{"compound": "Ta2KRb3Cs2O8", "space_group": "R3", "method": "PBE0", "calculated smallest valence-to-conduction band separation at the same k-point [eV]": 5.71, "density ρ [g/cm^3]": 4.47, "E_hull (compound itself excluded from the hull) [meV per atom]": 29}
{"compound": "W4Ta2Er4TlRbO24", "space_group": "C2", "method": "PBE0", "remark": "4f levels left out", "calculated smallest valence-to-conduction band separation at the same k-point [eV]": 5.27}
{"compound": "RhSiSe", "space_group": "Pbca", "method": "HSE06", "calculated smallest valence-to-conduction band separation at the same k-point [eV]": 1.32}
{"compound": "AgSi2BP4", "space_group": "I-42m", "method": "HSE06+D3", "calculated smallest valence-to-conduction band separation at the same k-point [eV]": 1.62, "calculated electronic band gap E_g with SOC included [eV]": 1.45, "density ρ [g/cm^3]": 3.79, "E_hull (compound itself excluded from the hull) [meV per atom]": 103}